Calculated properties

In$_2$SeS (Pmn2$_1$) by PBEsol → lowest optical phonon frequency at Γ (imaginary shown as negative) 36.31 cm^-1
Pb$_3$Sn$_2$SSe$_4$ (R3m) by MACE-MPA-0 (machine-learned potential) → lowest optical phonon frequency at Γ (imaginary shown as negative) 22.08 cm^-1
Ga$_2$AlAs$_2$Sb (P3m1) by PBE → lowest optical phonon frequency at Γ (imaginary shown as negative) 46.63 cm^-1
Ti$_3$Cu$_2$Al (Pmmn) by PET-OMat-S (machine-learned potential) → lowest optical phonon frequency at Γ (imaginary shown as negative) 75.59 cm^-1
YPtZn (I4mm) by PBEsol → lowest optical phonon frequency at Γ (imaginary shown as negative) 97.99 cm^-1
Mg$_2$SnSiN$_4$ (I$\bar{4}$) by PET-OMAD-S (machine-learned potential) → lowest optical phonon frequency at Γ (imaginary shown as negative) 217.8 cm^-1
Pd3Ni (C2/c) by EAM (force field) → lowest optical phonon frequency at Γ (imaginary shown as negative) 83.29 cm^-1
CoAl7 (P2/m) by MEAM (force field) → lowest optical phonon frequency at Γ (imaginary shown as negative) 98.31 cm^-1